First-principles data

When chalcopyrite AuInTe₂ is calculated with r²SCAN, the volume is 33.4 Å³ per atom.
We ran LAK on Rh3Al5 [Fmm2] (remark: doubtful: it includes the strain energy of another functional's geometry) and found that its energy of formation is -0.72 eV per atom.
We ran OFR2 on cubic Sr₂LuBiO₆ [Fm3̄m, No. 225] and found that its energy of formation is -2.46 eV per atom.
When hexagonal Hf₄GaC₂Se [P6̄m2, No. 187] is calculated with r²SCAN, the lattice constant a is 3.356 Å, the lattice constant c is 13.15 Å, the density is 11.47 g/cm³ and the mean distance to the nearest neighbour is 2.424 Å.
When tetragonal Zr₂PdNiCu₂In₂ [P4̄m2, No. 115] is calculated with HSE06, the density of states within about 0.2 eV of the Fermi level is 0.285 states/eV per atom.
We ran HSE06 on tetragonal CsRbMg₂Bi₂ [P4mm, No. 99] and found that its highest zone-centre vibration of the computed cell is 243.1 cm⁻¹ and its energy of mixing from CsMgBi and RbMgBi in the P4/nmm structure is 2.802 meV/atom.
We ran SevenNet-l3i5 (machine-learned potential) on trigonal CdSnSeO₆ [P312, No. 149] and found that its volume is 12.8 Å³ per atom.
When AgInSn2 [P4/mmm] is calculated with RPA@r2SCAN, the energy of formation is 0.08 eV per atom.
We ran B3PW91 on monoclinic Cd₂Hg₂Se₂STe [Pm, No. 6] (remark: doubtful: the run may have ended in a false, metastable or unconverged electronic or spin state) and found that its computed band gap is 0.36 eV.
We ran r²SCAN on alpha-tin(II) sulfide [Pnma, No. 62] (remark: without LO-TO splitting) and found that its top optical phonon is 295 cm⁻¹.
We ran r²SCAN on hexagonal RuB (ruthenium monoboride) [P6₃/mmc, No. 194] and found that its volume is 10.1 Å³ per atom.
When LaYGaAl [F-43m] is calculated with PET-OMAD-S (machine-learned potential), the bulk modulus is 59 GPa.
When tetragonal InNi₂Ga [P4/mmm, No. 123] is calculated with LDA, the density of states within about 0.2 eV of the Fermi level is 0.437 states/eV per atom and the mean Fermi velocity is 6.453 10⁵ m/s.
When orthorhombic ZrWN [Imma, No. 74] is calculated with r²SCAN, the computed band gap is 0.00 eV.
We ran rev-vdW-DF2 on La3Tl3S3TeSe2 [Cm] and found that its volume is 31.7 Å³ per atom.
When tetragonal Sc₂AuIn [P4/mmm, No. 123] (2 GPa) is calculated with TASK (remark: doubtful), the mean Fermi velocity is 4.730 10⁵ m/s.
When orthorhombic BaCu₄As₂ [Cmmm, No. 65] (under biaxial strain of +2.4% in the (100) plane) is calculated with HSE06 (remark: doubtful), the energy relative to the unstrained cell is 9.345 meV/atom.
When orthorhombic Al₂HfN [Immm, No. 71] is calculated with r²SCAN, the lowest optical phonon at the zone centre (negative if imaginary) is 173.9 cm⁻¹.
We ran PET-OMat-S+D3(BJ) (machine-learned potential) on monoclinic As₃PS₆ [Pm, No. 6] (remark: doubtful: it relaxed to a cell whose proportions differ from the given one's by over 8%) and found that its volume is 20.4 Å³ per atom.
We ran HSE12s on SrHg2Ga2 [I4/mmm] and found that its computed band gap is 0.00 eV.
When tetragonal SrMnSn [P4/nmm, No. 129] is calculated with optB88-vdW (remark: not the ground state), the density of states within about 0.4 eV of the Fermi level is 0.865 states/eV per atom, the spin polarisation near the Fermi level is -27.48 % and the largest spin moment on one atom is 3.505 μB.
When monoclinic Cu₂ZnSiSSe₃ [Cm, No. 8] is calculated with PET-OMat-S+D3(BJ) (machine-learned potential), the energy of formation is -0.41 eV per atom.
We ran PBEsol on Sr3ZnN2O [P4/mmm] and found that its hole mass (harmonic mean over directions) is 0.624 m_e, its shear modulus (Hill average) is 43.75 GPa, its Young's modulus (Hill average) is 110.7 GPa, its elastic constant C11 is 136.6 GPa and its elastic constant C12 is 40.48 GPa.
When Nb4B2SnS [P-6m2] is calculated with r²SCAN, the density of states within about 0.2 eV of the Fermi level is 0.368 states/eV per atom.
When orthorhombic Li₂Cu₃Ni₃ [Fmmm, No. 69] is calculated with TM, the density of states within about 0.4 eV of the Fermi level is 0.870 states/eV per atom.
When orthorhombic ScCoC₂ [Amm2, No. 38] is calculated with MACE-MPA-0 (machine-learned potential), the volume is 10.5 Å³ per atom.
We ran HSE06 on tetragonal InGeGaTe₃ [I4mm, No. 107] and found that its energy of formation is -0.19 eV per atom.
When MgAl2Se4 [I-42m] (+3% biaxial strain in the (001) plane, other dimensions held) is calculated with LDA (remark: without LO-TO splitting), the top optical phonon is 394 cm⁻¹.
We ran LDA on K2AgF5 [P4/mmm] and found that its elastic Debye temperature is 209.7 K.
When orthorhombic CsYMgSe₃ [Cmcm, No. 63] is calculated with PET-OMAD-S (machine-learned potential), the bulk modulus is 23 GPa.
We ran HSE06 on orthorhombic Zr₂NiAl [Pmm2, No. 25] and found that its lowest optical phonon at the zone centre (negative if imaginary) is 79.19 cm⁻¹.
We ran PBEsol on orthorhombic La₂NiZn [Amm2, No. 38] (4.5 GPa) and found that its density of states within about 0.2 eV of the Fermi level is 1.027 states/eV per atom and its mean Fermi velocity is 2.645 10⁵ m/s.